{"compound": "hexagonal Au₂Cu", "space_group": "P6̄2m, #189", "method": "EAM (force field)", "average volume per atom [A^3/atom]": 14.8}
{"compound": "hexagonal FeNi₂", "space_group": "P6̄2m, #189", "system": "neutral hydrogen interstitial, supercell of 27 atoms", "method": "r2SCAN+rVV10", "N(E) within ~0.4 eV of EF [states/eV per atom]": 0.762, "spin polarization near the Fermi level [%]": -64.14, "total spin magnetic moment of the cell [μB]": 37.62, "highest spin magnetic moment among all atomic sites [μB]": 3.020}
{"compound": "Y4CuIn", "space_group": "P21/m", "system": "(010) surface, 10.4 Å film", "method": "r2SCAN+SOC", "computed band-gap energy [eV]": 0.00}
{"compound": "PdAu", "space_group": "R-3m", "system": "Hg substituting for Au, 1 in 16", "method": "DFT (r2SCAN)", "a [Å]": 2.868, "unit cell dimension c [Å]": 13.75, "mean dopant–neighbour distance over the 12 closest atoms [Å]": 2.862, "ΔV_atom/V_atom [%]": 0.521}
{"compound": "orthorhombic Ta₆RhPt₅", "space_group": "Immm, #71", "method": "DFT (r2SCAN)", "a [Å]": 3.969, "b [Å]": 8.138, "unit cell dimension c [Å]": 11.91, "density ρ [g/cm3]": 18.69, "average nearest-neighbour interatomic distance [Å]": 2.803, "shortest interatomic distance d_min [Å]": 2.799}
{"compound": "trigonal Pt₅S₈Se₂", "space_group": "P3̄m1, #164", "system": "phosphorus substituting for sulfur (site 1 of 4), substitution level 1/24", "method": "optB88-vdW", "computed E_gap (HOMO-LUMO) [eV]": 0.000}
{"compound": "tetragonal HfZr₂Pd", "space_group": "P4/mmm, #123", "system": "copper substituting for palladium, substitution level 1/8", "method": "DFT (r2SCAN)", "N(E) within ~0.4 eV of EF [states/eV per atom]": 0.898}
{"compound": "orthorhombic Rb₃AuSn₄", "space_group": "Pmmn, #59", "system": "(100) surface, thickness t = 17.7 Å", "method": "DFT-PBEsol", "CBM depth below vacuum [eV]": 2.95}
{"compound": "Mg4Zn4TeSe7", "space_group": "Pm", "method": "DFT (r2SCAN)", "effective mass of electrons [m₀]": 0.17}
{"compound": "tetragonal CrAl", "space_group": "P4/nmm, #129", "system": "(101) surface, thickness t = 10.6 Å", "method": "rMGGAC", "N(E) within ~0.2 eV of EF [states/eV per atom]": 0.557}
{"compound": "monoclinic calcium metavanadate", "space_group": "C2/c, #15", "system": "(010) surface, thickness t = 9.8 Å", "method": "DFT (r2SCAN)", "computed minimum direct energy gap [eV]": 3.475}
{"compound": "YZnNiGe2", "space_group": "I-4m2", "method": "DFT (LDA)", "remark": "doubtful: it includes the strain energy of another functional's geometry", "E_f [eV/atom]": -0.62}
{"compound": "Na3MoCl6", "space_group": "P-31c", "system": "neutral Cl vacancy, 40-atom cell", "method": "r2SCAN+rVV10", "total spin magnetic moment of the cell [μB]": 13, "highest spin magnetic moment among all atomic sites [μB]": 2.792}
{"compound": "orthorhombic Ag₃AsSe₄", "space_group": "Pmn2₁, #31", "system": "(100) surface, thickness t = 4.0 Å", "method": "hybrid DFT (HSE06)", "computed minimum direct energy gap [eV]": 1.297}
{"compound": "cubic palladium triphosphide", "space_group": "Im3̄, #204", "system": "sulfur substituting for phosphorus, substitution level 1/24", "method": "DFT-PBEsol", "N(E) within ~0.4 eV of EF [states/eV per atom]": 0.370}
{"compound": "rhombohedral copper scandium oxide", "method": "hybrid DFT (HSE06)", "compression modulus [GPa]": 147}
{"compound": "monoclinic Sr₂LaO₃", "space_group": "C2/m, #12", "method": "DFT (r2SCAN)", "average volume per atom [A^3/atom]": 17.1}
{"compound": "orthorhombic Ca₆Pd₅Ag", "space_group": "Cmmm, #65", "system": "(010) surface, thickness t = 7.4 Å", "method": "DFT-PBEsol", "E_vac − EF [eV]": 3.11}
{"compound": "tetragonal CeNiSb₂", "space_group": "P4/nmm, #129", "system": "neutral missing cerium atom, supercell of 32 atoms", "method": "DFT (r2SCAN)", "mean outward relaxation of the nearest neighbours around the defect [Å]": 0.005, "maximum host-atom displacement [Å]": 0.195}
{"compound": "TiZrNiSi3", "space_group": "Pm", "method": "MACE-MPA-0 (machine-learned potential)", "average volume per atom [A^3/atom]": 15.3}
{"compound": "rhombohedral Pd₂AuBi₄", "space_group": "R3̄m, #166", "method": "mBEEF", "N(E) within ~0.2 eV of EF [states/eV per atom]": 0.407}
{"compound": "tetragonal AgBiF₄", "space_group": "I4₁md, #109", "method": "PBE0", "computed largest energy gap near the Fermi level [eV]": 5.500, "computed E_gap (HOMO-LUMO) [eV]": 5.500}
{"compound": "LaBiO2Se", "space_group": "P21/m", "system": "(010) surface, 8.1 Å film", "method": "hybrid DFT (HSE06)", "surface formation energy [J m-2]": 0.54}
{"compound": "orthorhombic CaCu₂In", "space_group": "Pmma, #51", "method": "MGGAC", "N(E) within ~0.2 eV of EF [states/eV per atom]": 0.394}
{"compound": "orthorhombic Sn₂Te₃S", "space_group": "Fmm2, #42", "method": "rVV10", "E_f [eV/atom]": -0.14}
{"compound": "rhombohedral Sc₂BiTe", "space_group": "R3̄m, #166", "system": "(112̄0) surface, thickness t = 4.2 Å", "method": "DFT-PBEsol", "E_vac − EF [eV]": 3.68}
{"compound": "monoclinic CaThI₆", "space_group": "C2/m, #12", "system": "free-standing 2D crystal, layer count 3", "method": "MACE-MPA-0+D3(BJ) (machine-learned potential)", "cleaving energy [J m-2]": 0.21}
{"compound": "tetragonal CaPdAgSi₂", "space_group": "I4̄m2, #119", "method": "hybrid DFT (HSE06)", "remark": "doubtful: it includes the strain energy of another functional's geometry", "E_f [eV/atom]": -0.53}
{"compound": "Li2Ta3N5", "space_group": "C2/m", "system": "(110) surface, 7.7 Å film", "method": "r2SCAN+D3(BJ)", "CBM depth below vacuum [eV]": 2.85}
{"compound": "rock-salt YN", "space_group": "Fm-3m", "measured": "band gap 1.5 eV", "method": "GW (G0W0 from r2SCAN)", "computed band-gap energy [eV]": 0.83}
{"compound": "Ra2LaOsO6", "space_group": "Fm-3m", "system": "neutral Ra vacancy, 30-atom cell, from the pure elements", "method": "DFT (r2SCAN)", "remark": "not the ground state; doubtful", "defect formation enthalpy ΔHf [eV]": 6.03}
{"compound": "tetragonal BeCdSn₂P₄", "space_group": "I4̄, #82", "method": "PET-OMat-S+D3(BJ) (machine-learned potential)", "E_f [eV/atom]": -0.13}